Calculated properties

1. Sn2S3Te (space group R-3m): PET-OMAD-S+D3(BJ) (machine-learned potential) shear modulus (Hill average) 25.73 GPa, Young's modulus (Hill average) 64.17 GPa, elastic constant C11 71.23 GPa, elastic constant C12 21.90 GPa, elastic constant C13 25.40 GPa, elastic constant C33 96.86 GPa
2. orthorhombic Ti2NbVSi8 (space group C222): DFT-PBEsol density of states within about 0.4 eV of the Fermi level 0.324 states/eV per atom
3. (100)-oriented tetragonal SrPd2As2 surface (space group I4/mmm), 6.7-Å-thick slab: PBE+rVV10L density of states within about 0.2 eV of the Fermi level 0.487 states/eV per atom
4. LiSr2CoN2 (space group P42/mnm), Na substituting for Li, 1 in 4: DFT-PBE lattice constant a 5.493 Å, lattice constant c 7.291 Å, mean distance from the doped site to its 2 nearest neighbours 2.218 Å, change in volume per atom 2.818 %
5. tetragonal Hf2TiN3 (space group I4/mmm), Hf-site Zr, 1-in-10 replacement: SevenNet-l3i5 (machine-learned potential) substitution energy 0.26 eV
6. hexagonal BAs (boron arsenide) (space group P63/mmc), two-dimensional structure, 3 ML: DFT-HSE06 electron affinity 4.84 eV
7. Ca3Zn3B2N6 (space group I4mm): MACE-MPA-0 (machine-learned potential) energy of formation -0.55 eV per atom
8. monoclinic SnSi3CGe3 (space group Pm), Ge-site As (next to 2 Si and 2 Sn), 8.33% As-doped: DFT (LDA) density of states within about 0.4 eV of the Fermi level 0.154 states/eV per atom